Calculated properties

[GGA-PBEsol] cubic perovskite rubidium trifluorozincate, Cd incorporated on the Zn sublattice (Cd(Zn)), 1 of 8 replaced: ΔE_sub = 0.7 eV
[MACE-MPA-0 (machine-learned potential)] TaVC (space group P3m1), N substituting for C, 1 in 9: ΔE_sub = -0.7 eV